Computed values

With DFT (PBEsol), we obtain for a neutral niobium vacancy defect in Nb2FeB2 (space group #127) (30-atom cell) a mean outward shift of the defect site's first shell of neighbours of -0.050 Å and a largest shift of a host atom of 0.060 Å. With r2SCAN meta-GGA, we obtain for a neutral platinum vacancy defect (site 1 of 5) in CrRhPt14 (space group #123) (32-atom cell) (remark: doubtful: the cells may be in different spin or electronic states, so their differences needn't come from the stated change) a density of states within about 0.4 eV of the Fermi level of 1.315 states/eV per atom, a spin polarisation near the Fermi level of 12.93 %, a net spin moment of the cell of 6.552 μB and a largest spin moment on one atom of 3.063 μB. With r2SCAN meta-GGA, we obtain for PdCu4 (space group #87) a formation energy of -0.1 eV per atom. With DFT (PBEsol), we obtain for a neutral chlorine vacancy defect in a sheet of CaO4Cl2 (28-atom cell) (remark: doubtful) an electron affinity of 3.6 eV. With r2SCAN meta-GGA, we obtain for Sr2NH (space group #166) a volume of 20 Å³ per atom. Calculations on a neutral chromium vacancy defect in CrPd5P (space group #123) (28-atom cell) with DFT-LDA yield a density of states within about 0.4 eV of the Fermi level of 0.663 states/eV per atom, a spin polarisation near the Fermi level of 59.44 %, a net spin moment of the cell of 9.075 μB and a largest spin moment on one atom of 3.118 μB. With PET-MAD-S 1.6 (machine-learned potential), we obtain for Ag2InSbSe4 (space group Aem2) a formation energy of -0.3 eV per atom. With r2SCAN meta-GGA, we obtain for the (001) RuIr surface (space group #51) (18.8 Å film) (remark: doubtful) a density of states within about 0.2 eV of the Fermi level of 1.038 states/eV per atom. Calculations on the (110) ScAg8Zn2 surface (space group #12) (11.9 Å film) with DFT (PBEsol) yield a work function of 4.3 eV. With r2SCAN meta-GGA, we obtain for the (11-20) Ta4SnC2P surface (space group #187) (6.5 Å film) a work function of 4.3 eV. With DFT (PBEsol), we obtain for La substituting for Ba in Ba4Fe3PbO12 (space group Im-3m) (1 in 8) (remark: doubtful) a spin polarisation near the Fermi level of -50.65 %. Calculations on the (001) CsYbI3 surface (space group #62) (8.3 Å film) with r2SCAN meta-GGA (remark: doubtful) yield an ionization potential of 3.2 eV. Calculations on the (101) Ti4VGe3 surface (space group #140) (11.1 Å film) with HSE12s (remark: doubtful: it includes the strain energy of another functional's geometry) yield a surface energy of 2.1 J/m². Calculations on an atomically thin sheet of Bi2Sb4Se3Te6 (space group #8) (1 layer) with r2SCAN+D3(BJ)-ATM (remark: doubtful: it includes the strain energy of another functional's geometry) yield a formation energy of -0.2 eV per atom. Calculations on a zinc-for-palladium substitution in NbPd2 (space group #71) (1 in 18) with HSE06 hybrid DFT yield a density of states within about 0.4 eV of the Fermi level of 0.471 states/eV per atom. Calculations on a neutral oxygen vacancy defect (site 1 of 2) in Sr3MoO6 (space group #148) (40-atom cell) with r2SCAN meta-GGA (remark: doubtful: two programs disagree under PBEsol) yield a largest spin moment on one atom of 0.537 μB.